* hydroxylated (101) face of α-cristobalite SiO$_{2}$ with 4.9 OH nm⁻² present as single silanols, band of the O-H stretch of weakly hydrogen-bonded OH bonded to Al and Si (one mode per cell) at the reacting site after the step O-SiMe3* + AlMe2(OiPr) → O-AlMe(OiPr)* + SiMe4 (earlier: SiMe3(NMe2) binds at O-H and loses NMe2 as HNMe2), 1.6 nm² surface cell: r2SCAN+rVV10 (remark: such values missed their lab check in r2SCAN+rVV10; the product may have lower forms; rough for a hydrogen-bonded group) ν$_{anh}$ (Morse estimate) 3415 1/cm